Simulation summary

Crystal	Symmetry	Case	observed	Theory	Remark	Result
ZrS3	-	sheet	-	HSE	-	E_vac − E_CBM 4.52 eV
GaInO3	R3c	-	GaInO3 (β-Ga2O3 type, C2/m): band gap = 3.3 eV (approximate)	PBE0@PBE	-	calculated Eg 3.72 eV
(101)-oriented ThCr2Si2-type Co2SrP2 surface	-	film 10.6 angstroms in thickness	-	WC	-	average DOS within approximately ±0.2 eV of the Fermi level 0.655 states/eV per atom
(100)-oriented AlNiPtAs surface	Pmn2_1	film 7.4 angstroms in thickness	-	LDA	doubtful: it includes the strain energy of another functional's geometry	surface energy γ 1.50 J/m²
Cd3ZnTe2Se2	Fmm2	-	-	PET-MAD-S 1.6 (machine-learned potential)	-	formation enthalpy -0.67 eV/atom
delta′-NbN	P63/mmc	(11-20) surface, 8.9 Å film	-	r²SCAN	-	surface energy γ 2.83 J/m²
HfPt3S3Se5	Pm	-	-	r2SCAN+D3(BJ)	-	average electron effective mass 0.50 mₑ
(110)-oriented Al2NiRu surface	P4/mmm	film 8.4 angstroms in thickness	-	r²SCAN	-	vacuum work function 4.84 eV
SnPbHg2	Cmmm	-	-	GGA-PBEsol	-	mean nearest-neighbour (NN) distance of mercury for a coordination number of 12 3.376 Å
(0001)-oriented alpha-quartz silica surface	-	film 9.2 angstroms in thickness	SiO2 (quartz, P3121): mean surface energy = 0.78 J/m² (powder)	GGA-PBEsol	doubtful: it includes the strain energy of another functional's geometry	surface energy γ 2.36 J/m²
Cr3Si-type PtNb3	-	-	-	r2SCAN+rVV10	-	longitudinal wave velocity of the polycrystalline aggregate 5.512 km s⁻¹; shear sound speed (polycrystalline) 2.831 km s⁻¹; ΘD (elastic) 364.2 K
BO2N	Pmm2	two-dimensional crystal, 2-layer slab	-	LDA	doubtful	vacuum work function 7.79 eV